Simulation summary

monoclinic V2F5 (C2) | r2SCAN+U (remark: the magnetic order is undecided) | net magnetic moment: 0.7 μB per atom
cubic WRuSn (F-43m) | r2SCAN+rVV10 | net magnetic moment: 0.0 μB per atom
tetragonal YTa2Si2 (P4/mbm) | DFT (PBE) | net magnetic moment: 0.0 μB per atom
rhombohedral SrPbHf2O6 (R3) | r2SCAN+rVV10 | net magnetic moment: 0.0 μB per atom
tetragonal Li4AgI5 (I-4) | r2SCAN+rVV10 | net magnetic moment: 0.0 μB per atom
hexagonal Mn2BiSb (P63/mmc) | DFT (r2SCAN) | net magnetic moment: 2.0 μB per atom
hexagonal CaLa2Ru2 (P-6m2) | DFT (PBE) | net magnetic moment: 0.2 μB per atom
Rb2TiF6 (P-3m1) | r2SCAN+U | net magnetic moment: 0.0 μB per atom
B2 TiCo (Pm-3m) | DFT (r2SCAN) | net magnetic moment: 0.4 μB per atom
orthorhombic CdCoVO4 (Imma) | DFT (r2SCAN) | net magnetic moment: 0.0 μB per atom
rhombohedral RbZn4As3 (R-3m) | DFT (PBE) | net magnetic moment: 0.0 μB per atom
trigonal VTcCl6 (P312) | r2SCAN+U | net magnetic moment: 0.0 μB per atom
tetragonal SrGd2Mg2 (I4/mmm) | DFT (PBE) | net magnetic moment: 0.0 μB per atom
trigonal TmCrTeO6 (P-31c) | r2SCAN+U (remark: 4f moments left out) | net magnetic moment: 0.0 μB per atom
rhombohedral La2Fe3Co4 (R-3m) | DFT (PBE) | net magnetic moment: 1.3 μB per atom
orthorhombic PdGeO3 (Pmma) | r2SCAN+rVV10 | net magnetic moment: 0.0 μB per atom
tetragonal ScHfW6N2 (P4mm) | DFT (r2SCAN) (remark: the magnetic order is undecided) | net magnetic moment: 0.0 μB per atom
cubic Ba2AlSbO6 (Fm-3m) | DFT (PBE) | net magnetic moment: 0.0 μB per atom
cubic Cs2NaMoF6 (Fm-3m) | DFT (PBEsol) | net magnetic moment: 0.0 μB per atom
orthorhombic LaFe2Si3 (Cmcm) | DFT (r2SCAN) | net magnetic moment: 0.0 μB per atom
hexagonal PbReO4Cl (P63/m) | r2SCAN+rVV10 | net magnetic moment: 0.0 μB per atom
Ho3InN (Pm-3m) | DFT (r2SCAN) (remark: 4f moments left out) | net magnetic moment: 0.0 μB per atom
tetragonal AgSiBS4 (I-4) | DFT (r2SCAN) | net magnetic moment: 0.0 μB per atom
HfTiMo (Cmcm) | DFT (PBE) | net magnetic moment: 0.0 μB per atom